Simulation summary

formula & space group & system & method & theoretical E$_{gap}$ [eV] & measured \\
\hline
AuRb$_2$Cs$_3$Sb$_2$ & R$\bar{3}$m, no. 166 & - & DFT-PBEsol & 0.98 & - \\
orange HgI$_2$ & I4$_1$/amd, no. 141 & nanosheet, 1 layer thick & r²SCAN+D3(BJ) & 2.34 & bulk HgI2 (P42/nmc): band gap = 2.15 eV (298 K) \\
MgTe & R-3m & - & HSE12 & 3.08 & MgTe (zincblende, F-43m): band gap = 3.4 eV (direct, low temperature) \\
NiCo$_5$Mn$_6$(001) & Immm, no. 71 & film 12.0 angstroms in thickness & BEEF-vdW & 0.00 & - \\